With r2SCAN, we obtain for an O atom (bonded to 1 In and 2 Ga; to 2 In and 2 Ga without the defect; 2.80 Å from the defect) at an O vacancy with one H 2.9 Å away (charge -1; as H on metal; the missing O was bonded to 2 In and 2 Ga; the metals nearest to the vacant site are Zn at 0.9 Å, In at 2.2 Å, In at 2.4 Å, Ga at 2.6 Å and Zn at 3.4 Å) in non-crystalline In–Ga–Zn oxide with [In]:[Ga]:[Zn] = 2:3:1 (remark: such values missed their lab check; a learned potential made the glass; metals trap two of the electrons, and in HSE06 such forms are almost never as stable as charge +1) a ¹⁷O NMR quadrupolar coupling parameter C_Q of -4.39 MHz and a η_Q of 0.69.

With HSE06 on r2SCAN geometries, we obtain for an O atom (bonded to 2 In and 1 Ga; 3.21 Å from the defect) at interstitial H (charge +1; as a hydroxyl; nearest metals Ga at 2.5 Å, Ga at 2.6 Å, In at 2.8 Å, Ga at 2.8 Å and Ga at 2.8 Å) in amorphous In-Ga-O with In:Ga = 1:5 (remark: such values missed their lab check; a learned potential made the glass; includes a lasting rearrangement of the glass) a ¹⁷O NMR quadrupolar coupling parameter C_Q of 4.83 MHz.